mBEEF predicts that SrBi2HfO6 (space group R3) (at 4 GPa) has a theoretical band gap Eg of 3.50 eV.
sX-LDA predicts that ordered Cs0.2K0.8H (space group C2/m) (-0.5% biaxial strain parallel to (001)) has a theoretical band gap Eg of 3.20 eV.
r²SCAN0 predicts that antiperovskite Ca3SnO (-3% axial strain in the [111] direction) has a theoretical band gap Eg of 1.21 eV.
DFT (PBEsol) gives SrLaAg2Sn2 (space group P-3m1) a theoretical band gap Eg of 0.00 eV.
HISS+SOC gives BaRu2SiP (space group I4mm) a theoretical band gap Eg of 0.00 eV.
HSE06 hybrid DFT predicts that ordered Ge0.375Si0.625 (space group R3m) has a theoretical band gap Eg of 1.06 eV.
DFT-LDA predicts that K2AgOI (space group P4/mmm) (on the lattice of K2NaOI) has a theoretical band gap Eg of 0.36 eV.
OFR2 predicts that La2AsSe (space group R-3m) has a theoretical band gap Eg of 0.00 eV.
HSE06 hybrid DFT predicts that Cs2Sn2Te5S (space group P1) has a theoretical band gap Eg of 1.36 eV.
HSE06 hybrid DFT predicts that HfSi2GeO8 (space group Cmm2) has a theoretical band gap Eg of 4.66 eV.
HSE06 hybrid DFT gives Sc2O2S (space group P-3m1) (-4.5% axial strain in the [0001] direction) a theoretical band gap Eg of 3.61 eV.
HSEsol gives K2CaMgP2 (space group P-4m2) a theoretical band gap Eg of 2.21 eV.